DFT results

When BaSrS4 (space group P4/nbm) is calculated with HSE06, the calculated direct band gap is 2.39 eV. We ran r2SCAN on Mn2TiTcO6 (space group R3) and found that its calculated direct band gap is 1.38 eV.